Computed values

With DFT (LDA), we obtain for a free-standing 2D crystal of WReSeS3 (+1% uniaxial strain along a shortest lattice vector) (remark: doubtful) a vacuum work function of 4.32 eV.